## decomposition of chemisorbed or physisorbed TiHNF to surface-bound TiNF and H on N/Ti-terminated TiN(100)
harmonic transition-state theory on RPBE//rev-vdW-DF2 results
log10 k$_f$(200 °C) in s⁻¹: -4.1
log10 k$_f$(300 °C) in s⁻¹: -1.1
log10 k$_f$(400 °C) in s⁻¹: 1.1
log10 k$_b$ (s⁻¹ per site, unit coverages) at 300 °C: 8.3

## the reaction AlH(EtCp)* → Al(EtCp)* + H* on Al-terminated RuAl(100)
harmonic transition-state theory on r2SCAN+rVV10//rev-vdW-DF2 results
remark: the same calculation in rev-vdW-DF2 missed its lab check on barriers
log10 k$_f$(200 °C) in s⁻¹: 4.0
log10 k$_f$(300 °C) in s⁻¹: 5.6
log10 k$_f$(400 °C) in s⁻¹: 6.8
log10 k$_b$ (s⁻¹ per site, unit coverages) at 300 °C: 12.1